Simulation summary

compound  system  theory  remark  result
attack of H3PO4 on Si(OH)3-OSn(OH)3 (a cluster representing tin silicate) that breaks the Si–O bond in water  1 M etchant, 3 more waters treated explicitly, associative channel  LC-ωPBE-D3(BJ)/SMD//B3LYP-D4  this method missed its lab check; the metal has fewer neighbors than in many solids, so may react far more easily than its film; the metal may hold too few waters; forms with a further bridge, which can be much lower, were left out  maximum Gibbs energy rise from the reactants or any minimum to a later transition state at 25 °C 49.0 kJ/mol; log10(k_Eyring/s⁻¹) per bond at 25 °C with 1 mol/L etchant 4.2
an isolated pair of neutral In and Re atoms  lowest electronic state found, spin-unrestricted  scalar-relativistic r2SCAN  -  ⟨S²⟩ value at R = 0.4 Å 6.01; ⟨S²⟩ value at R = 0.45 Å 2.01; ⟨S²⟩ value at R = 0.5 Å 0.85; ⟨S²⟩ value at R = 0.6 Å 0.65; ⟨S²⟩ value at R = 0.7 Å 0.00; ⟨S²⟩ value at R = 0.8 Å 0.00
unsupported 8-cation-layer (101) slab cleaved from ferroelectric o-HfO2 (Pca21)  polarization along c, H2O adsorbed on both sides, 5 per side per 36 Å² surface cell  r2SCAN+rVV10  not checked against measurements; includes the effect of the field from its faces' net charge; it may have no barrier to the lower form; only metastable  surface excess energy per unit area relative to the parent crystal and gaseous H2O at 0 K, averaged over both sides -0.571 J m-2; ΔE vs. bulk m-phase (P21/c) and free H2O at 0 K -117.4 meV per cation; energy relative to the most stable structure found for this film 14 meV per cation
single gas-phase pair of neutral He and Ba atoms  lowest state found, referenced to the free atoms  scalar-relativistic ωB97M-V  not checked against measurements  pair interaction energy at an interatomic distance of 0.35 Å 672.1 eV; pair interaction energy at an interatomic distance of 0.4 Å 488.4 eV; pair interaction energy at an interatomic distance of 0.45 Å 366.8 eV; pair interaction energy at an interatomic distance of 0.5 Å 281.9 eV; pair interaction energy at an interatomic distance of 0.6 Å 172.5 eV; pair interaction energy at an interatomic distance of 0.7 Å 108.4 eV
amidinate ligand loss from Al(N(CH3)2)(Me-amd)* to give Al(N(CH3)2)* and Me-amd* on Al/Ir-terminated IrAl(110)  Me-amd: N,N'-dimethylacetamidinate  optB88-vdW//rev-vdW-DF2  the same calculation in rev-vdW-DF2 missed its lab check; DFT didn't follow the whole path  energy barrier for the surface reaction from the adsorbed initial state 0.98 eV
indium zinc oxide (amorphous, 1 In per 5 Zn)  O atom (bonded to 3 In at 2.08 to 2.17 Å), quenched, defect-free, sample ID 1  LAK on r2SCAN geometries  such values missed their lab check; a learned potential made the glass  oxygen-17 quadrupolar coupling C_Q 3.20 MHz
bare Mo(110)  N atom (bonded to 2 C and Si, and to Mo of the surface; one of 2 alike) of intact adsorbed SiMe2(NMe2)2, coverage 0.89 per nm²  PBEsol ΔSCF on r2SCAN+rVV10 geometries  not checked against measurements; at best metastable, as a reacted form is lower  ΔBE(N 1s) vs. N bonded to 2 C and Si in Me2Si(NMe2)2(g) after adding Φ of the adsorbate-free surface 0.88 eV
α-quartz SiO2  Zr substitutional on Si (Zr_Si), charge 0, atom: O with 1 Si at 1.61 Å and 1 Zr at 1.94 Å, 1.9 Å from the defect  r2SCAN ΔSCF  such values missed their lab check  ΔBE(O 1s) vs. defect-free bulk -1.06 eV; initial-state component of the oxygen 1s XPS chemical shift, referenced to the defect-free host -0.40 eV; core-hole screening component of the oxygen 1s XPS chemical shift vs. the defect-free crystal -0.66 eV